Calculated properties

At the HSE06 on r2SCAN geometries level, an O atom (bonded to 1 In and 2 Ga; 3.48 Å from the defect) at an O vacancy (charge 0; the missing O was bonded to 1 In and 3 Ga; nearest metals In at 1.8 Å, Ga at 1.9 Å, Ga at 2.3 Å, Ga at 2.3 Å and Ga at 3.2 Å) in amorphous oxide of In and Ga in the atomic ratio 1:2 (remark: such values missed their lab check; a learned potential made the glass) shows a quadrupole coupling C_Q of ¹⁷O of 4.77 MHz.
According to r2SCAN+rVV10, the reaction Hf(NMe2)4 → C8H23HfN4* + H* (by C-H scission, on the surface's metal atoms; Hf(NMe2)4 = tetrakis(dimethylamido)hafnium) at a full inhibitor layer of 3-hexyne (bound by hexyne → C6H9* + ½ H2; 2.8 per nm²) on bare (100) face of TiN (simulation cell cross-section 1.78 nm²) (remark: not checked against measurements; from a constrained structure, not a true saddle; its electronic state is in doubt) has an activation barrier (from the adsorbed state) of 1.69 eV.
According to HSE, interstitial Fe in 4H-SiC (space group P63mc) (net spin 0 μB at charge +2 and 1 μB at charge +1, in a metastable form at charge +1) (remark: a lower electronic state was found) has a transition level above valence band (+2/+1) of 1.21 eV and a transition level below conduction band (+2/+1) of 1.93 eV.
At the HSE level, an O vacancy near the interface of amorphous HfO2 on amorphous InGaZn4O7 (5.4 Å into the amorphous HfO2 from interface 1, at a site bonded to 3 Hf) (remark: one site in one model; shallow levels aren't counted; the defect moves or rebonds away from this site; a lower structure may be missing) shows a stable charge across the gap of amorphous InGaZn4O7 of 2 e.
At the CCSD(T)//ωB97X-D3(BJ) level, gaseous MgBr2 (name: magnesium dibromide) (remark: not checked against measurements) shows an adiabatic ionization energy of 10.51 eV, a vertical electron affinity of 0.56 eV, an adiabatic electron affinity of 1.17 eV and an anion vertical detachment energy of 1.91 eV.
According to LC-ωPBE-D3(BJ)/SMD//B3LYP-D4 with no outer waters, the aqueous equilibrium [Zn(H2O)6]²⁺ + C3H3N2⁻ ⇌ [Zn(C3H4N2)(OH)(H2O)3]⁺ + 2 H2O (ligand, in any protonation state: pyrazole) (remark: the same calculation in ωB97M-V/SMD missed its lab check; the method's mean absolute error on like measurements is 8.8 log units) has a log10 of the binding constant at 25 °C of 16.6.
At the scalar-relativistic Hartree-Fock level, a pair of neutral Sc and Sr atoms in vacuum (head-on approach along the lowest potential curve found, at the stated c.m. energy) (remark: not checked against measurements) shows a distance of closest approach (at 1 eV) of 2.806 Å, a distance of closest approach (at 3 eV) of 2.301 Å, a distance of closest approach (at 10 eV) of 1.804 Å, a distance of closest approach (at 30 eV) of 1.444 Å, a distance of closest approach (at 100 eV) of 1.091 Å and a distance of closest approach (at 300 eV) of 0.822 Å.
According to optB86b-vdW on r2SCAN geometries, the Co_{Nb} defect in niobium mononitride (space group P6̄m2, No. 187) (remark: not checked against measurements) has a solution energy (against bulk Co and bulk Nb) of 3.50 eV.